Benchmark for CaHI (P4/nmm)

### Density
| source | value | notes |
|---|---|---|
| r²SCAN+rVV10 | 3.97 g/cm³ | calculated |
| HSE06+D3 | 3.85 g/cm³ | calculated |
| vdW-DF-cx | 4.07 g/cm³ | calculated |
| r2SCAN | 3.79 g/cm³ | calculated |
| optB86b-vdW | 4.01 g/cm³ | calculated |
| rev-vdW-DF2 | 4 g/cm³ | calculated |
| expt. | 3.76 g/cm³ | PbFCl type |
| expt. | 3.65 g/cm³ | PbClF type, 298 K |